Task: estimate the rev-vdW-DF2 result for N$_2$H$_4$ adsorbed on a (0001) ruthenium surface already carrying 1.9 ethylcyclopentadienyl ligands per square nanometer (in-plane cell area 1.59 nm²) (remark: this method missed its lab check on clean surfaces; the clean surface's cell may differ in width).
Answer: change in adsorption energy from the clean surface (positive if weaker) 0.63 eV

Q: What does r2SCAN+rVV10 give for cubic (zinc blende) GaN with 18.8 cation% substitutional Be and compensating N vacancies (6.25% of N sites) (fully relaxed Ga$_{39}$Be$_9$N$_{45}$ supercell, one special quasi-random structure)?
A: The effective coordination number of Ga is 3.8, the mean bond length of Ga is 1.930 Å, the effective coordination number of Be is 3.3, the mean bond length of Be is 1.727 Å, the effective coordination number of N is 3.8 and the mean bond length of N is 1.882 Å.

Q: What does r2SCAN give for an unsupported 3.1-nm-thick nanosheet with (100) faces, made of Au (space group Fm$\bar{3}$m, no. 225) (15 ML thick) (remark: not checked against measurements)?
A: The excess energy over the bulk crystal (0 K) is 0.074 eV/atom and the excess energy per nominal surface area (0 K) is 1.04 J/m².

Q: What does HSE06 give for defect complex of an oxygen vacancy and an added sulfur atom near the a-HfO$_2$/a-In$_2$O$_3$ heterointerface (a-HfO$_2$ side of interface 1, d = 2.0 Å) (remark: one site in one model; a metastable level; includes a wider rearrangement of the stack; this method missed its lab check)?
A: The transition level above valence band of amorphous In2O3 (+3/+2) is 0.97 eV.

Q: What does r2SCAN+rVV10 give for NH$_2$ adsorbed on the W(110)(2×1)-O surface with O in threefold hollows at 1/2 ML (molecular adsorbate, areal density 0.88 nm⁻²)?
A: The deformation energy of the surface is 0.20 eV, the deformation energy of the adsorbate is 0.02 eV, the interaction energy of the deformed adsorbate and surface is -3.91 eV, the nonlocal dispersion term of the adsorption energy is -0.19 eV, the zero-point energy change on adsorption is 0.21 eV and the highest harmonic wavenumber of the adsorbate is 3501 cm-1.

Task: estimate the LDA result for wurtzite GaN with 4.17% La on the cation sublattice (fully relaxed Ga$_{46}$La$_2$N$_{48}$ supercell, one special quasi-random structure) (remark: the same calculation in HSE06 missed its lab check).
Answer: calculated band gap (counting any defect levels) 1.92 eV

Task: estimate the r2SCAN result for an extra Rh atom in amorphous NbN (relaxed from the largest voids, mean over sites) (remark: not checked against measurements; a learned potential made the glass; the glass settled further at some sites).
Answer: solution energy (against bulk Rh) 0.21 eV

Task: estimate the HSE06 result for Zn replacing Si in 4H-SiC (4H polytype, charge 0, spin 1, on the hexagonal site of Si, about Cs symmetry, nucleus: Zn with 4 C at 1.96 to 2.12 Å, part of the defect, 2.12 Å from the atom with the most spin) (remark: the isotropic part lacks core polarization).
Answer: isotropic ⁶⁷Zn hyperfine coupling a -44.1 MHz and axial ⁶⁷Zn hyperfine coupling b (A∥ = a + 2b) -5.96 MHz

Q: What does LAK give for B2 RhAl (space group Pm$\bar{3}$m, no. 221) (remark: not checked against measurements)?
A: The product ρλ of resistivity and mean free path (constant mean free path) is 18.0 ×10⁻¹⁶ Ω m².

Task: estimate the r2SCAN+rVV10 result for a single Mo adatom on Cu(100) with 0.25 ML Zn substituted into the top layer (remark: the added element's arrangement is assumed).
Answer: distance to the nearest Cu atom (at the easiest hop's saddle) 2.49 Å, height above the clean surface's outermost atom (at the easiest hop's saddle) 2.07 Å, Bader charge (at the easiest hop's saddle) 0.31 e and magnitude of its Hirshfeld spin moment (at the easiest hop's saddle) 4.47 μB

Q: What does rev-vdW-DF2//r2SCAN+rVV10 give for the reaction Al(Me2amd)2* + F* → Al vacancy + AlF(Me2amd)2(g) (Me2amd = N,N'-dimethylacetamidinate) at a top Al atom (originally bonded to 2 O and 2 F) on amorphous Al$_2$O$_3$ with 7.2 F/nm² (surface area of 1.11 nm² per cell) (remark: not checked against measurements; crowded by its periodic images; one patch of a glass that a learned potential made; the surface is metastable, as it has a lower form)?
A: The desorption energy of the etch product is 2.65 eV.

Task: estimate the rev-vdW-DF2 result for the reaction CH2CHCCH* → CHCHCCH* + H* on Al-terminated θ-CuAl2(001).
Answer: C-H distance in the transition state (breaking bond) 1.73 Å, magnitude of the transition state's imaginary frequency (rigid slab) 689 cm-1, net Bader charge on the adsorbate in the transition state -3.00 e and zero-point correction to the forward barrier -0.16 eV